Simulation summary

NbMoSe4 [C2/m], atomically thin sheet, 2 layers; r2SCAN+D3(BJ); electronic density of states near the Fermi level (within about 0.2 eV): 0.536 states/eV per atom
PdNi2Sn4 [C2/m], (110) surface, 3.9 Å film; r2SCAN+rVV10 (remark: doubtful); electronic density of states near the Fermi level (within about 0.2 eV): 0.601 states/eV per atom
Zr2Ti4NbN7 [R-3m], O substituting for N (site 2 of 4), 14.3% O; r2SCAN; electronic density of states near the Fermi level (within about 0.4 eV): 0.427 states/eV per atom
Mg3HfZr12 [P4/mmm], Ca_Mg center (site 1 of 2), 1 in 6; r2SCAN+SOC (remark: doubtful: it includes the strain energy of another functional's geometry); ΔE_sub: 1.7 eV
ordered In3Te2Se0.5S1.5 [P1]; r2SCAN; theoretical band-gap energy: 0.0 eV
Zr2Co3Si4(110) slab [Cmce], 7.2 Å film; HSE12 (remark: doubtful: it includes the strain energy of another functional's geometry); γ_surf: 2.5 J m-2
FrYO2(11-20) slab [P6_3/mmc], 7.1 Å film; HSE06; valence band maximum below the vacuum level: 3.6 eV
Mo3SnS7Te [P3m1], Cr_Mo center (site 1 of 3), 1 in 9; r2SCAN; electronic density of states near the Fermi level (within about 0.4 eV): 0.120 states/eV per atom; total spin moment per cell: 0.021 μB; maximum local spin moment: 1.899 μB
SnGeO3 [R-3]; r2SCAN+rVV10 (remark: doubtful: differences from other cells or methods may come from unequal k-meshes, smearings or other settings); average electron effective mass: 0.88 m_0
Zr2AsN, (110) thin film, about 8 Å thick ({100} on the underlying cubic axes), with C for the outermost As; AM05; electron work function: 2.7 eV
Cu5In(100) slab [Cmmm], 7.6 Å film; r2SCAN; mean nearest-neighbor separation: 2.504 Å; z_max − z_min of the slab's atomic positions: 6.257 Å; smallest interatomic separation: 2.435 Å
Pt5Ag6, (100) thin film, about 9 Å thick ({211} on the underlying cubic axes), with Pd for the outermost Pt; OFR2; electron work function: 4.7 eV
RhCo3(110) slab [P4/mmm], 7.2 Å film; PBEsol; electron work function: 4.8 eV
TiNi3Al4(100) slab [I4/mmm], 5.8 Å film; PBEsol; electron work function: 4.6 eV
Li2HgSiSe4 [Pmn2_1]; M06-SX; theoretical band-gap energy: 2.7 eV
Sr3PdGa3 [P-1], neutral Sr vacancy (next to 5 Ga and 3 Pd), 28-atom cell, from the pure elements; PET-MAD-S 1.6 (machine-learned potential); formation energy E_f: 2.2 eV
Hf2IrSi2 [P4/mbm]; rev-vdW-DF2; electronic density of states near the Fermi level (within about 0.2 eV): 0.408 states/eV per atom
KSrRhH6(110) slab [F-43m], 8.1 Å film; r2SCAN; valence band maximum below the vacuum level: 5.1 eV
PtNi3 [I4/mmm]; HSEsol; magnetic moment: 0.8 Bohr magnetons per atom [experimental value: Ni0.75Pt0.25 (alloy): saturation moment per atom 0.44 μB]
In4AlP2Sb3 [Imm2], (010) surface, 4.4 Å film; r2SCAN+D3(BJ) (remark: doubtful: it includes the strain energy of another functional's geometry); γ_surf: 0.6 J m-2
ZnAlSiN3 [P1], B substituting for Al, 1 in 6; r2SCAN; a-axis length: 4.929 Å; lattice parameter b: 5.316 Å; unit-cell edge length c: 5.317 Å; mean dopant–neighbour distance over the 4 closest atoms: 1.653 Å; relative change in volume per atom: -2.803 %
Ag7Cu(100) slab [Cmmm], 15.5 Å film; EAM (force field); γ_surf: 1.1 J m-2
NbV3Rh4In2 [Amm2]; vdW-DF-cx (remark: doubtful: it includes the strain energy of another functional's geometry); energy relative to the composition-weighted average of V2Rh2In and Nb2Rh2In in their I4/mmm forms: 20.32 meV/atom
cubic CaSiO3 perovskite, Rh_Si center, 1 in 8; LDA; total spin moment per cell: 1 μB; maximum local spin moment: 0.458 μB